Computed values

formula; case; theory; remark; result
dried a-SiO2 substrate with strained Si exposed at the surface and free OH at 1.4 groups/nm²; reaction MoOCl4 → MoOCl4* (with its Mo=O added across a bond of the surface's Si, which opens), cell footprint 1.45 nm²; r2SCAN+rVV10; "one patch of a glass that a learned potential made; the slab has a lower form"; "length of the new Mo-O bond in the product 1.88 Å; length of the new O-Si bond in the product 1.66 Å"
β-Si3N4(0001) with 6.0 × 10¹⁴ cm⁻² OH and 6.0 × 10¹⁴ cm⁻² NH; reaction O-H* + MoO2(acac)2 → O-MoO2(acac)* + Hacac (MoO2(acac)2 = bis(acetylacetonato)dioxomolybdenum), cell footprint 1.50 nm²; r2SCAN+rVV10; the slab has a lower form; length of the new Mo-O bond in the product 1.90 Å
amorphous Al2O3 with 7.2 OH/nm²; reaction MoCp2H2 → MoH(C5H5)2* + H* (MoCp2H2 = bis(cyclopentadienyl)dihydridomolybdenum), cell footprint 1.11 nm²; r2SCAN+rVV10; "one patch of a glass that a learned potential made; the slab has a lower form"; "length of the new Mo-O bond in the product 2.49 Å; length of the new H-Al bond in the product 1.59 Å"
Cu2O(100) with 5.6 bridging OH per nm² (a model of copper's native oxide); reaction Mo(CO)6 → Mo(CO)5* + CO, 1.43 nm² cell; r2SCAN+rVV10; -; length of the new Mo-O bond in the product 2.31 Å